bare amorphous InGaZnO4 substrate, surface Zn atom (bonded to 3 O, and to O of the adsorbate; 1.6 Å below the adsorbate-free surface's top heavy atom) beside intact adsorbed H2O, coverage 0.86 per nm² by r2SCAN+rVV10 (remark: one small patch, and a learned potential made the glass; at best metastable, as a reacted form is lower) -> shortest Zn-O bond distance 1.89 Å, largest bond length d(Zn–O) 2.03 Å, length of the Zn-O bond to the adsorbed species 2.03 Å
clean (10-10) surface of wurtzite ZnO, surface Zn atom (bonded to 2 O, and to 2 Cl of the adsorbate; 0.2 Å above the adsorbate-free surface's top heavy atom) beside the adsorbed product of the step MoO2Cl* → MoO2* + Cl* (earlier: MoO2Cl2 dissociates at its bond to Cl), coverage 0.75 per nm² by r2SCAN+rVV10 (remark: the product may have lower forms) -> shortest Zn-O bond distance 1.95 Å, largest bond length d(Zn–O) 1.96 Å, minimum substrate–adsorbate bond length d(Zn–Cl) 2.33 Å, max. Zn-Cl bond length (substrate-adsorbate) 2.62 Å